Calculated properties

Within DFT-PBEsol, TlHgInBr3Cl3 in P1 is found to have a formation energy from the elements of -0.89 eV atom⁻¹.
ordered Rb$_{0.5}$K$_{0.5}$CdAs in P$\bar{3}$m1 was studied in mBEEF (remark: doubtful: it includes the strain energy of another functional's geometry), where its formation energy from the elements equals -0.51 eV atom⁻¹.
Within SevenNet-l3i5 (machine-learned potential), Ba$_{3}$MgAg$_{2}$ in P4/mmm is found to have a formation energy from the elements of -0.21 eV atom⁻¹.
Within rVV10, a sheet of Sb$_{6}$S$_{3}$Se$_{2}$Te$_{4}$ in Cm (layer number N = 1) is found to have a formation energy from the elements of -0.14 eV atom⁻¹.
BaPt$_{4}$In$_{6}$ in I$\bar{4}$2m was studied in r2SCAN+D3(BJ)-ATM (remark: doubtful: it includes the strain energy of another functional's geometry), where its formation energy from the elements equals -0.68 eV atom⁻¹.
BaMgCu$_{2}$ in R$\bar{3}$m was studied in SevenNet-l3i5 (machine-learned potential), where its formation energy from the elements equals -0.08 eV atom⁻¹.
Within PET-OMAD-S (machine-learned potential), Ti3Ta in Imm2 (remark: doubtful: it relaxed to a cell whose proportions differ from the given one's by over 8%) is found to have a formation energy from the elements of 0.05 eV atom⁻¹.
Within DFT-HSE06, Co4Ag4CuRu3 in Cm (remark: doubtful: it includes the strain energy of another functional's geometry) is found to have a formation energy from the elements of 0.31 eV atom⁻¹.
RbMgSbBr$_{6}$ in P312 was studied in SOGGA (remark: doubtful: it includes the strain energy of another functional's geometry), where its formation energy from the elements equals -1.29 eV atom⁻¹.
A sheet of ordered W$_{0.5}$Mo$_{0.5}$SeTe in Cm (layer number N = 1) was studied in optB88-vdW (remark: doubtful: it includes the strain energy of another functional's geometry), where its formation energy from the elements equals -0.21 eV atom⁻¹.
ScZrRuIr in F$\bar{4}$3m was studied in r2SCAN+SOC, where its formation energy from the elements equals -0.93 eV atom⁻¹.
NaGaO$_{2}$ in I$\bar{4}$2d was studied in SevenNet-0 (machine-learned potential), where its formation energy from the elements equals -1.90 eV atom⁻¹.
LaCuCoP2 in I-4m2 was studied in DFT-HSE06 (remark: doubtful: it includes the strain energy of another functional's geometry), where its formation energy from the elements equals -0.74 eV atom⁻¹.
Within AM05, Bi2CuO4 in P4/ncc (remark: not the ground state; doubtful: it includes the strain energy of another functional's geometry) is found to have a formation energy from the elements of -0.98 eV atom⁻¹.
V5CoPt4 in P4/mmm was studied in DFT-PBEsol, where its formation energy from the elements equals -0.49 eV atom⁻¹.
YAsO in Imm2 was studied in DFT (LDA), where its formation energy from the elements equals -2.57 eV atom⁻¹.